First-principles data

cubic K₂SbNbO₆ [Fm3̄m] was studied in DFT-PBE, where its ρ_calc equals 4.971 g cm⁻³, its ⟨dNN⟩ equals 2.172 angstrom, its lattice parameter a equals 8.039 angstrom and its mean distance between the antimony site and the 6 closest atoms equals 2.018 angstrom.
Within DFT-PBE, trigonal Al₂LuLaO₆ [P3̄m1] is found to have a ρ_calc of 6.141 g cm⁻³, a ⟨dNN⟩ of 1.952 angstrom, a lattice parameter a of 3.559 angstrom, a c-axis lattice parameter of 11.43 angstrom and a mean distance between the lutetium site and the 6 closest atoms of 2.256 angstrom.
rhombohedral Al₂Ga₂Sb₃As [R3m] was studied in DFT-PBE, where its ρ_calc equals 4.608 g cm⁻³, its ⟨dNN⟩ equals 2.613 angstrom, its lattice parameter a equals 4.328 angstrom, its c-axis lattice parameter equals 42.23 angstrom and its mean distance between the antimony site and the 4 closest atoms equals 2.672 angstrom.
monoclinic PbTe₂O₅ [P2₁/c] was studied in DFT-PBEsol, where its ρ_calc equals 6.424 g cm⁻³, its ⟨dNN⟩ equals 1.935 angstrom, its lattice parameter a equals 4.618 angstrom, its b-axis length equals 10.05 angstrom, its c-axis lattice parameter equals 12.72 angstrom and its interaxial angle β in the conventional cell equals 108.2 degrees.